First-principles data

r2SCAN predicts that B at a vacancy trap on the Ni sublattice of cubic AlNi$_{3}$ (space group Pm-3m) (B coordinated by 5 Ni) (remark: run without spin, though r2SCAN would give the crystal moments) has a shortest B-Ni distance of 1.89 Å and a distance of B from the nearest ideal Ni site (a vacated one) of 1.38 Å.
r2SCAN gives B-for-Si substitution at the (101) twin boundary of MnP-structure NiSi (0.99 solute atoms/nm²) (remark: a lower structure may exist) a shortest B-Ni distance of 2.07 Å, a shortest B-Si distance of 2.54 Å, a Bader charge of the B solute of -0.19 e and an expansion normal to the boundary, relative to the clean one of -0.05 Å.
r2SCAN predicts that B at a vacancy trap on the Ni sublattice of cubic Ni$_{3}$Si (space group Pm-3m) (B coordination: 8 Ni + 4 Si) has a shortest B-Ni distance of 2.29 Å, a shortest B-Si distance of 2.57 Å and a distance of B from the nearest ideal Ni site (a vacated one) of 0.00 Å.